- AuAg intermetallic (space group P-6m2, hexagonal): DFT (PBEsol) volume 16.8 Å³ per atom